WSi2O6 (space group C2/c), (100) facet, 2 O termination above Si and, on the other side, O termination above W
functional: r2SCAN+U
surface energy averaged over both terminations: 0.80 J m⁻²
height of occupied surface states above the valence-band maximum (VBM): 0.27 eV
surface LUMO depth below the bulk conduction band minimum: 0.12 eV
isotropic part of the mean tensile surface stress: 2.9 N/m

Ac2GeAt2 (space group R-3m)
functional: HSE06
theoretical single-layer band gap: 0.88 eV